diamond (Fd-3m) with Sn on 1.56% of the C sites (2.8×10²¹ cm⁻³), periodic array of neutral dopants, at the undoped r2SCAN lattice, no spin-orbit coupling
functional: LAK on r2SCAN geometries
remark: not checked against measurements
doping shift ΔE$_{v}$ of the lowest-energy component of the split VB edge: -1.043 eV
share of the valence-band-edge spectral weight in the lowest split level: 33 %
dopant-induced energy shift of the second-lowest-lying state split from the valence-band edge: 0.599 eV
spectral weight of the second-lowest sublevel of the split valence band edge: 62 %